First-principles data

Compound & Symmetry & Case & Method & Remark & Result \\
\hline
low-density a-InGaZnO4 (ρ = 5.53 g/cm³) & - & In atom (neighbours O at 2.07, 2.10, 2.13, 2.21 and 2.23 Å; nearest metal Ga at 3.09 Å), defect-free, quenched sample 4 & r2SCAN meta-GGA & not checked against measurements; a learned potential made the glass & In 1s BE shift (initial state only) vs. mean In BE of the defect-free film -0.10 eV \\
transition state in the aqueous cleavage of the Si-Si bond of SiH2(SiH3)-SiH3 (a cluster model of silicon) by two HF & - & 3 further explicit waters, etchant at 1 mol/L, its parts already together, direct path with no adduct; at this point: Si-F forms, Si-Si breaks and 5 H transfers & B3LYP-D4/C-PCM & - & d(Si–Si) for the bond to the leaving group 3.146 angstrom; imaginary-mode frequency νi (magnitude) 425 1/cm; incipient Si–F bond length 1.687 angstrom; ∠(incoming group···central atom–leaving group) 166 ° \\
aluminum on the gallium site with added fluorine near the interface of a-Al2O3 on a-InGaZnO4 & - & 0.4 Å into the amorphous InGaZnO4 from interface 1 & HISS & one site in one model; includes a wider rearrangement of the stack; the same calculation in HSE06 missed its lab check & (+2/-1) charge transition level above the VBM of amorphous InGaZnO4 2.21 eV; (+1/-1) charge transition level above the VBM of amorphous InGaZnO4 1.86 eV \\
gas-phase reaction TiHI3 → TiI2 + HI & - & - & r2SCAN-D4//PBE0-D3(BJ) & not checked against measurements; the saddle lies below the separated products; the functionals disagree widely; the program warned about an electronic state; the products need a change of spin & ΔH^‡(298 K), single step 218.2 kJ mol⁻¹ \\
gaseous CFI3⁻ & - & doublet, anion of: fluorotriiodomethane & ωB97X-D3(BJ) & - & r(C-F) 1.334 angstrom; C(center)–I(ligand) distance 2.309 angstrom; θ(F–C–I) 106 °; bond angle ∠(I–C–I) 112 ° \\
the reactant complex of the gas-phase reaction Ru(cymene) + Si(NH2)4 → RuH(NHSi(NH2)3)(cymene) & - & triplet; second reactant: a molecular model of an amino group; surface modeled: silicon nitride; cymene: p-cymene & ωB97X-D3(BJ) & - & Hirshfeld fragment charge (first reactant) -0.10 e; net spin population on the first reactant fragment 1.91 \\
bare α-quartz SiO2(0001), closed by siloxane bridges & - & reaction BCl3 → BCl2* + Cl* (dissociative adsorption), 1.44 nm² cell & r2SCAN+rVV10 & charges from the smooth valence density & total Bader charge of the atoms that came from the gas (at the transition state) 0.09 e \\
NiAl3 & #62 & O_i center & RPBE & not checked against measurements & ΔEf relative to the most stable O site (Al-rich limit set by E_f = 0 for a native defect) 0.78 eV; ΔEf relative to the most stable O site (Ni-rich limit set by E_f = 0 for a native defect) 0.00 eV; relative formation energy of O (most stable site = 0) at chemical potentials midway between the two limits 0.00 eV \\